Calculated properties

non-crystalline CaMgSi2O6, reaction Si-O + H2O → Si-OH + H-O of one molecule with one Si-O bond, at one 1.91 Å bond picked for a low product, with the attacked Si bonded to 5 O, and the leaving O to 2 Si and 1 Mg at angles of 93° and 138° to the bond by r2SCAN on r2SCAN+rVV10 geometries (remark: not checked against measurements; a learned potential made the glass; other bonds change too; the search is unsure in glasses with a metal) -> relative energy ΔE of the reactant complex (free gas + empty glass = 0) -0.44 eV
gaseous FeBr(CO)3, name: bromotricarbonyliron by ωB97X-D3(BJ) (remark: a ground state's spin is unsure) -> zero-point energy 0.711 eV, lowest normal-mode frequency (harmonic) 46 cm⁻¹, maximum harmonic wavenumber ν̃_max 2239 cm⁻¹
gaseous HfBr(NMe2), name: bromo(dimethylamido)hafnium by ωB97X-D3(BJ) -> zero-point energy 2.253 eV
AlMe2(OiPr) adsorbed on bare Pt(111), coverage 0.94 per nm², intact by r2SCAN+rVV10 (remark: partly dissociated, with a bond stretched by over 18%) -> net atoms-in-molecules (Bader) charge on the adsorbate 1.19 e, ΔΦ -0.85 eV